DFT results

Task: estimate the PET-OMAD-S (machine-learned potential) result for BiSrAsO6 (space group P312) (+1.2% biaxial strain in the (0001) plane).
Answer: energy relative to the unstrained cell 3.185 meV/atom and mean in-plane stress, positive in tension 2.949 GPa

Q: What does PET-OMat-S+D3(BJ) (machine-learned potential) give for MoSTe (space group Cm) (+1.5% uniaxial strain along [010])?
A: The energy relative to the unstrained cell is 2.314 meV/atom and the uniaxial stress, positive in tension is 2.062 GPa.

Q: What does HSE06 give for Ir3Ga2Al (space group P4/mmm) (+1.5% biaxial strain in the (001) plane)?
A: The energy relative to the unstrained cell is 7.748 meV/atom and the mean in-plane stress, positive in tension is 6.120 GPa.

Task: estimate the HSE12s result for L12 Ni3Mn (+2% uniaxial strain along [110], other dimensions held) (remark: doubtful).
Answer: energy relative to the unstrained cell -165.1 meV/atom and uniaxial stress, positive in tension -2.624 GPa

Task: estimate the EAM (force field) result for Ti6PdPt (space group Pm-3) (+2.25% biaxial strain in the (110) plane).
Answer: energy relative to the unstrained cell 6.615 meV/atom and mean in-plane stress, positive in tension 2.661 GPa

Task: estimate the r²SCAN result for SnSi7 (space group P-4m2) (+1% biaxial strain in the (001) plane).
Answer: energy relative to the unstrained cell 2.171 meV/atom and mean in-plane stress, positive in tension 1.584 GPa

Q: What does GFN1-xTB (tight binding) give for B5N3PAs (space group Imm2) (+4.5% biaxial strain in the (100) plane, other dimensions held)?
A: The energy relative to the unstrained cell is 64.15 meV/atom and the mean in-plane stress, positive in tension is 24.41 GPa.

Q: What does r²SCAN+D3(BJ) give for AlIn3ScN5 (space group R3m) (+2% uniaxial strain along [1-100])?
A: The energy relative to the unstrained cell is 2.866 meV/atom and the uniaxial stress, positive in tension is 3.283 GPa.